DFT results

1. amorphous MoO3 with 4.1 OH per nm² (a model of molybdenum's native oxide) versus amorphous SiO2 with 4.1 OH per nm², initial uptake of MoCl5 after the inhibitor 3-hexyne (100 Pa; a layer with a one-molecule gap in each cell wherever it stays), precursor at 10 Pa: transition-state theory on r2SCAN+rVV10 (no better than guessing on published processes) (remark: this method missed its lab check on sticking probabilities; first steps on ideal surfaces, not a film's selectivity; one patch of a glass that a learned potential made; the limits are for a further step that takes 1 s or no time; the slab has a lower form; this approach missed its lab check on selectivity; uptake on SiO2 may be too low; uptake on oxidised Mo is rough) lower bound on log10 of the oxidized Mo:SiO2 uptake-rate ratio at 550 °C -1.0, upper limit of the base-10 logarithm of the uptake rate on oxidised molybdenum relative to SiO2 at 550 °C 1.5
2. gallium(III) antimonide-I, Ta interstitial (Ta_i): r2SCAN+rVV10 (remark: this charge state isn't settled) QTAIM charge of the Ta atom with the defect in the +1 charge state 0.81 e
3. monoclinic hafnium dioxide in No. 14, B interstitial (B_i), total magnetization (μB): 1 for q = 0, 0 for q = -1: hybrid DFT (HSE06) (remark: one charge is never the lowest (negative U); one vibration describes it poorly; such barriers missed their lab check, and real ones can be far lower) classical electron trapping barrier from configuration-coordinate potential energy curves, defect charge 0 before capture 0.03 eV, Marcus barrier for electron capture in charge state 0 0.03 eV
4. amorphous In-Ga-Zn-O (In:Ga:Zn = 10:1:1), In atom (bonded to 5 O; 3.22 Å from the defect) at an O vacancy holding one H (charge -1; as H on metal; the missing O was bonded to 4 In; nearest metals In at 2.2 Å, In at 2.4 Å, In at 2.5 Å, In at 2.6 Å and In at 2.6 Å): DFT (r2SCAN) (remark: not checked against measurements; a learned potential made the glass; it may ionize in a larger cell; metals trap two of the electrons, and in HSE06 such forms are almost never as stable as charge +1; without the cell's charged background, about 0.2 eV higher per unit of positive charge; with the core hole its sign may differ) ΔEB(In 1s, initial state) with respect to the pristine-film In average -0.15 eV, In 1s binding energy shift in the initial-state approximation, relative to the same atom without the defect 0.04 eV
5. aqueous reaction SiF3(N(SiH3)2) + H2SO4 → SiF3(OS(O)2(OH)) + SiH3(NHSiH3), undissociated species, c = 1 mol/L, pure H2O as implicit solvent only: ωB97M-V/C-PCM//B3LYP-D4 (remark: checked against only a few measurements) free-energy change ΔG from reactants to products at 25 °C 6.0 kJ/mol
6. am-InGaZnO4, O atom (neighbours Zn at 1.87 Å (which has 4 O), Ga at 1.89 Å (4 O), In at 2.21 Å (6 O); 2.16 Å from the defect) at an O vacancy holding two H (charge 0; as two H on metals; the missing O was bonded to 1 In and 2 Ga; nearest metals Ga at 2.0 Å, Ga at 2.0 Å, In at 2.4 Å, Zn at 2.9 Å and Zn at 3.0 Å): LAK on r2SCAN geometries (remark: such values missed their lab check; a learned potential made the glass) ¹⁷O quadrupole coupling constant (C_Q) 3.97 MHz, ηQ 0.17
7. Al(CH3)2F on the Al-terminated (100) surface of RuAl: r2SCAN+rVV10//rev-vdW-DF2 (remark: the same calculation in rev-vdW-DF2 missed its lab check) ΔE_ads (negative for stable adsorption) -2.18 eV, energy of formation from Al(s), CH4(g), HF(g) and H2(g) -2.17 eV
8. gas-phase electron-impact dissociative ionization e + TeOBr2 → TeBr2⁺ + O + 2e: CCSD(T)//ωB97X-D3(BJ) (remark: not checked against measurements) 0 K thermochemical threshold energy 12.20 eV